Computed values

| crystal | symmetry | system | theory | remark | result |
|---|---|---|---|---|---|
| monoclinic hafnium dioxide | #14 | Ti-Zr pair (Ti_Hf–Zr_Hf), charge +1, spin 1/2, about C1 symmetry, nucleus: O with 1 Ti at 1.88 Å and 2 Hf at 2.16 to 2.21 Å, 2.59 Å from the atom with the most spin | DD-PBE0 on HSE06 geometries | - | isotropic ¹⁷O hyperfine coupling a -14.4 MHz; axial ¹⁷O hyperfine coupling b (A∥ = a + 2b) -15.8 MHz; quadrupole coupling eQVzz/h of ¹⁷O -2.05 MHz; net spin on the atom (in its Voronoi cell) 0.095 electrons |
| theta-Al2O3 | C2/m | Si on Al's site, charge 0, spin 1/2, on the Al site with 4 O at a mean 1.77 Å, about C1 symmetry, nucleus: O with 1 Si at 1.70 Å and 2 Al at 1.82 to 1.83 Å, 1.7 Å from the atom with the most spin | r²SCAN on HSE06 geometries | this charge is never the stable one; in a test radical the isotropic part was over 25% off the all-electron value | isotropic ¹⁷O hyperfine coupling a -172 MHz; axial ¹⁷O hyperfine coupling b (A∥ = a + 2b) -14.9 MHz |